First-principles data

r²SCAN+rVV10 gives C6H5ON2Cl (space group P21/c) an enthalpy of formation of -0.2 eV/atom.

r²SCANh predicts that La12VSb3O28 (space group C2/m) (no spin) has an enthalpy of formation of -3.2 eV/atom.